r2SCAN on HSE06 geometries predicts that Y on La's site in hexagonal La2O3 (P-3m1) (charge -1, spin 1/2, about Cs symmetry, nucleus: La with 7 O at 2.35 to 2.83 Å, 3.83 Å from the atom with the most spin, mean of 2 alike) (remark: the defect's images may have set the spin's place) has a net spin on the atom (in its Voronoi cell) of 0.071 electrons.
DD-PBE0 on HSE06 geometries predicts that the Al_{Si}-Zr_{Si} associate in quartz (silicon(IV) oxide) (P3221) (charge 0, spin 1/2, about C1 symmetry, nucleus: Si with 4 O at 1.60 to 1.62 Å, 5.45 Å from the atom with the most spin) (remark: HSE06, which gave the structure, may spread the hole too far) has a net spin on the atom (in its Voronoi cell) of 0.000 electrons.
DD-PBE0 on HSE06 geometries gives the point defect Ta_{Si} in zinc blende Si0.5Ge0.5 (an ordered alloy, charge 0, spin 1/2, about D2d symmetry, nucleus: Ge with 4 Si at 2.39 to 2.40 Å, 6.07 Å from the atom with the most spin, mean of 8 alike) a net spin on the atom (in its Voronoi cell) of 0.002 electrons.
r2SCAN on HSE06 geometries gives the point defect Fe_{Ge} in diamond-cubic germanium (at the measured lattice, charge -2, spin 2, about D2d symmetry, nucleus: Ge with 1 Fe at 2.40 Å and 3 Ge at 2.44 to 2.45 Å, 2.4 Å from the atom with the most spin, mean of 4 alike) a net spin on the atom (in its Voronoi cell) of 0.019 electrons.
PBEsol on HSE06 geometries gives a vacancy of In next to interstitial H in zinc-blende InP (F-43m) (charge -1, spin 1/2, about Cs symmetry, nucleus: P with 3 In at 2.56 Å, with the most spin) a net spin on the atom (in its Voronoi cell) of 0.550 electrons.
r2SCAN on HSE06 geometries gives the La_{Zr}-Ta_{Zr} associate in baddeleyite (zirconium oxide) (charge +1, spin 1/2, about C1 symmetry, nucleus: Ta with 7 O at 1.90 to 2.33 Å, part of the defect, 2.12 Å from the atom with the most spin) (remark: a lower, rearranged state exists) a net spin on the atom (in its Voronoi cell) of -0.018 electrons.
r2SCAN on HSE06 geometries gives the Ge_{Si}-Hf_{Si} associate in β-trisilicon tetranitride (P63/m) (charge -1, spin 1/2, about C1 symmetry, nucleus: Si with 4 N at 1.68 to 1.78 Å, 2.89 Å from the atom with the most spin, the higher in isotropic coupling's size of 2 such) (remark: this charge is never the stable one) a net spin on the atom (in its Voronoi cell) of 0.111 electrons.
DD-PBE0 on HSE06 geometries gives the point defect Ta_{Ti} in rutile titanium(IV) oxide (P42/mnm) (charge 0, spin 1/2, about C2v symmetry, nucleus: Ti with 6 O at 1.93 to 2.00 Å, 3.56 Å from the atom with the most spin, mean of 2 alike) (remark: the defect's images may have set the spin's place) a net spin on the atom (in its Voronoi cell) of 0.021 electrons.